DFT results

compound, space group, system, theory, remark, result
Ni substituting for Ir at the Σ5 (310)[001] symmetric tilt grain boundary in IrAl with the CsCl structure, -, 0.85 nm² per solute atom, r2SCAN, not checked against measurements, segregation energy from a substitutional site in bulk IrAl (negative if bound) (most stable site) -0.24 eV
"In-Ga-Zn oxide (amorphous, 3:2:1 metal atomic ratio)", -, "Zn atom (bonded to 4 O at 1.94 to 2.04 Å), undefected host, quenched structure no. 3", LAK on r²SCAN geometries, such values missed their lab check; a learned potential made the glass, quadrupole coupling C_Q of ⁶⁷Zn 9.2 MHz
hydroxyl-covered monoclinic HfO2(001) with a bridging OH density of 7.6 × 10¹⁴ cm⁻², -, "Cl atom (in Cl5Si2; bonded to Si; Cl-Si 2.23 Å) of the adsorbed product of the step O-H* + Si2Cl6 → O-Si(SiCl3)Cl2* + HCl (SiCl3 = trichlorosilyl), adsorbed at an areal density of 0.95/nm²", r²SCAN ΔSCF on r²SCAN+rVV10 geometries, not checked against measurements; the product may have lower forms, core-level Cl 2p3/2 binding-energy shift (relative to Cl bonded to Si in gaseous Si2Cl6) -3.27 eV; initial-state part of the Cl 2p3/2 shift (relative to Cl bonded to Si in gaseous Si2Cl6) -2.01 eV; final-state (screening) part of the Cl 2p3/2 shift (relative to Cl bonded to Si in gaseous Si2Cl6) -1.26 eV
clean GaAs(110), -, "reaction AsH3(g) → AsH2* + H* (dissociative adsorption; AsH2 goes to the Ga atom and H to the Bi atom) at two bonded surface atoms (bare Ga and bare Bi), 1.35 nm² cell", ωB97M-V//r²SCAN+rVV10, r2SCAN+rVV10 missed its lab check on barriers, activation barrier (from the adsorbed state) 1.37 eV; transition-state energy (relative to the separated reactants) 0.71 eV; reverse barrier 0.76 eV
La2O3 with an amorphous structure, -, "reaction La-O + HCl → La-Cl + H-O of one molecule with one La-O bond, pristine state, typical 2.41 Å bond, attacked La [6 O], leaving O [4 La, 95°, 98° and 110° to the bond]", r²SCAN+rVV10, a learned potential made the glass, Bader charge of the attacked La 2.06 e; Bader charge of the leaving O -1.40 e
gaseous Co(EtCp)F, -, name: (ethylcyclopentadienyl)fluorocobalt, ωB97M-V//ωB97X-D3(BJ), -, Co 3d share of the extra electron's orbital in the relaxed anion 92 %; C 2p share of the extra electron's orbital in the relaxed anion 6 %; root-mean-square radius of the extra electron's orbital in the relaxed anion 1.0 Å
excess Li atom in non-crystalline HfSiO4, -, "+1 charge state, Fermi level at the middle of the gap, averaged over supercells using the most stable site in each", r²SCAN+rVV10 on r²SCAN geometries, not checked against measurements; a learned potential made the glass; the glass settled further in some cells, solution energy (against bulk Li) -2.85 eV; solution energy (against a free Li atom) -4.47 eV
beta-Ga2O3, #12, "pair made of a gallium interstitial and a magnesium-for-gallium substitution, ground-state configuration in each charge state", DD-r²SCAN, not checked against measurements, lowest principal value of the elastic dipole (positive if it expands the crystal) (charge 0) 14.3 eV; middle principal value of the elastic dipole (positive if it expands the crystal) (charge 0) 25.9 eV; highest principal value of the elastic dipole (positive if it expands the crystal) (charge 0) 46.1 eV
zinc-blende GaP, F-43m, "Te on P's site next to a vacancy of P, charge 0, atom: P with 4 Ga at 2.34 to 2.36 Å, 3.9 Å from the defect", PBEsol ΔSCF on r²SCAN geometries, "such values missed their lab check, which had only other elements; one k-point can split like atoms by about 0.3 eV", core-level P 2p binding-energy shift (relative to the perfect crystal) -0.18 eV
"freestanding (001)-oriented Hf0.5Zr0.5O2 thin film 6 cation layers thick, cut from the ferroelectric orthorhombic Pca2_1 phase", -, "polar axis c, Hf and Zr in alternating planes, 1×2 cell, with 2 OH⁻ on the positive face and 2 H⁺ on the negative face, doped with 2 La for Hf and 1 O vacancy per 53 Å² cell, dopants in the middle layers", r²SCAN+rVV10, not checked against measurements; sensitive to the arrangement of H; the k-mesh can miss a band edge, ionisation energy (polarization's negative face) 7.01 eV; electron affinity (polarization's negative face) 2.93 eV
clean bixbyite Y2O3(111) surface, -, "etch step *YCl + HCl(g) → *YCl-Cl + H (on 1 O) (HCl splitting its H-Cl bond; once the site has reacted with 1 HCl), 1.94 nm² supercell", r²SCAN+rVV10, not checked against measurements; no saddle was found; the barrier from the intact adsorbed state is unknown, activation barrier (from the start of the path) 0.00 eV
N_O near the a-HfO2/a-InGa3Zn2O8 interface, -, "distance to interface 1 = 1.9 Å, in a-HfO2, nearest neighbors 3 × Hf, 1 × Zn", HSE06, one site in one model; a metastable level; includes a wider rearrangement of the stack; this method missed its lab check; includes rebonding, vertical level above valence band of amorphous InGa3Zn2O8 (charge +2 to +1) 3.86 eV; relaxation energy after the vertical transition (charge +2 to +1) 1.69 eV; vertical level above valence band of amorphous InGa3Zn2O8 (charge +1 to +2) 0.60 eV; relaxation energy after the vertical transition (charge +1 to +2) 1.57 eV; mass-weighted displacement ΔQ between the charge states (+2/+1) 9.9 amu^½ Å
HfZrO4, Pc, "La on Zr's site next to Y on Zr's site, polar orthorhombic phase, Hf and Zr in alternate (001) planes, charge -1, spin 1/2, about C1 symmetry, nucleus: La with 8 O at 2.29 to 2.94 Å, part of the defect, 2.29 Å from the atom with the most spin", HSE06, this charge is never the stable one, net spin on the atom (in its Voronoi cell) 0.034 electrons; net s spin on the atom (in its PAW sphere) 0.004 electrons; net p spin on the atom (in its PAW sphere) 0.021 electrons; net d spin on the atom (in its PAW sphere) 0.007 electrons; net f spin on the atom (in its PAW sphere) 0.005 electrons
the aqueous cleavage of the Ge-Ge bond of GeH2(GeH3)-GeH3 (a cluster model of germanium) by water, -, "6 further explicit waters, in pure water, direct path with no adduct", LC-ωPBE-D3(BJ)/SMD//B3LYP-D4, "this method missed its lab check; no saddle was found, so a constrained structure stands in for it", "Gibbs energy of the first transition state relative to the separated reactants (Ge-O forms and Ge-Ge breaks, 25 °C) 173.4 kJ/mol"
gas-phase protonolysis CrO2Cl2 + HN(CH3)2 → CrO2(N(CH3)2)Cl + HCl, -, -, transition-state theory with Eckart tunneling on r²SCAN-D4//ωB97X-D3(BJ), the same calculation in ωB97M-V missed its lab check on rates, "log10 of the rate constant in cm³ molecule⁻¹ s⁻¹ (100 °C, high-pressure limit) -16.7; log10 of the rate constant in cm³ molecule⁻¹ s⁻¹ (200 °C, high-pressure limit) -16.3; log10 of the rate constant in cm³ molecule⁻¹ s⁻¹ (300 °C, high-pressure limit) -15.9; log10 of the rate constant in cm³ molecule⁻¹ s⁻¹ (400 °C, high-pressure limit) -15.7"
"heavily carbon-doped AlSb (F-43m, 1.1×10²¹ dopant atoms/cm³ on 6.25% of the antimony sites)", -, "periodically repeated neutral impurity, at the pure host's r2SCAN+rVV10 lattice constants, SOC not included", TASK on r²SCAN geometries, not checked against measurements, Fermi level below the valence band edge 0.221 eV; Fermi level below the conduction band edge 2.136 eV
amorphous indium zinc oxide with an atomic In:Zn ratio of 1:5, -, "O atom (bonded to 1 In and 3 Zn; 2.91 Å from the defect) at interstitial H (charge +1; as a hydroxyl; nearest metals Zn at 2.4 Å, Zn at 2.5 Å, Zn at 2.5 Å, Zn at 2.6 Å and In at 2.7 Å)", r2SCAN, such values missed their lab check; a learned potential made the glass, quadrupole coupling C_Q of ¹⁷O -1.84 MHz; field-gradient asymmetry η 0.80
"potassium-substituted perovskite SrZrO3 with 1 O vacancy, 2 K for Sr per 8 formula units", -, "lowest-energy configuration found, zero stress, space group Pm, pseudocubic axes with a ≤ b ≤ c", PBEsol, not checked against measurements, lattice constant a 4.101 Å; lattice constant b 4.103 Å; lattice constant c 4.106 Å; volume per formula unit 69.08 Å³; mean bond angle at the anions that join octahedra 159.9 degrees; largest deviation of a cell angle from 90° 0.1 degrees
atomic Cl on the Si/Ti-terminated Ti5Si3(0001) surface, -, "2.1 Cl atoms/nm², most stable site", RPBE on rescaled rev-vdW-DF2 geometries, the same calculation in rev-vdW-DF2 missed its lab check on pure metals, "adsorption energy (Cl taken from gaseous HCl minus ½ H2, negative if exothermic) -2.27 eV"
GeSe with an amorphous structure, -, "reaction Ge-Ge + NH3 → Ge-NH2 + H-Ge of one molecule with one Ge-Ge bond, at one typical 2.6 Å bond, attacked Ge bonded to 3 Se and 1 Ge, leaving Ge bonded to 2 Se and 1 Ge at 94° and 103° to the bond", r²SCAN+rVV10, this method missed its lab check on reaction energies; a learned potential made the glass; the attacked bond doesn't fully break, "reaction energy (from the free gas and the empty glass, negative if favourable) 1.56 eV"
amorphous indium zinc oxide with an atomic In:Zn ratio of 1:1, -, "O atom (neighbours Zn at 2.00 Å (which has 4 O), In at 2.05 Å (3 O), In at 2.18 Å (6 O), In at 2.26 Å (6 O); 3.74 Å from the defect) at an O vacancy holding one H (charge 0; as H on metal; the missing O was bonded to 2 In and 1 Zn; nearest metals Zn at 1.9 Å, In at 2.1 Å, In at 2.9 Å, In at 3.2 Å and In at 3.4 Å)", r2SCAN, not checked against measurements; a learned potential made the glass; it may ionize in a larger cell; this form is never the stable one in HSE06, isotropic ¹⁷O hyperfine coupling -37.9 MHz; principal ¹⁷O hyperfine value (smallest in size) -29.1 MHz; principal ¹⁷O hyperfine value (middle in size) -29.8 MHz; principal ¹⁷O hyperfine value (largest in size) -54.9 MHz
gaseous Cr(CO)4(OH2)⁻, -, "doublet, anion of: aquatetracarbonylchromium", ωB97X-D3(BJ), -, shortest Cr-C distance (center to ligand) 1.804 Å; longest Cr-C distance (center to ligand) 1.875 Å; Cr-O distance (center to ligand) 2.331 Å; smallest C-Cr-C angle 86 degrees; largest C-Cr-C angle 158 degrees; smallest C-Cr-O angle 93 degrees
wurtzite AlN, P63mc, "B on Al's site next to Zr on Al's site, charge +1", r2SCAN, such values missed their lab check, initial-state N 1s binding-energy shift from the perfect crystal (one atom 3.3 Å from the defect's centre) 0.98 eV; initial-state N 1s binding-energy shift from the perfect crystal (one atom 3.5 Å from the defect's centre) 0.71 eV
gas-phase dissociation CoCp(PMe3) → Co(PMe3) + Cp, -, -, r²SCAN-D4//ωB97X-D3(BJ), not checked against measurements; a ground state's spin is unsure, bond dissociation energy at 0 K 3.99 eV